Calculated properties

Task: estimate the DFT (PBEsol) result for a W3Cr2(110) slab (P4/mmm) (film 8.6 angstroms in thickness).
Answer: surface energy 3.48 J/m2

Q: What does DFT-LDA give for a chlorine-on-selenium substitution (site 2 of 4) in a sheet of ordered Hf0.5Zr0.25Ti0.25Se2 (substitution level 1/16)?
A: The work function is 5.37 eV.

Task: estimate the vdW-DF2 result for Sc4TaP5 (Immm).
Answer: density of states within about 0.4 eV of the Fermi level 0.334 states/eV per atom

Task: estimate the r2SCAN meta-GGA result for a neutral Nb-on-Ni antisite (site 3 of 3) in NbNi7 (P-6m2) (24-atom cell, Nb-rich).
Answer: formation energy 0.33 eV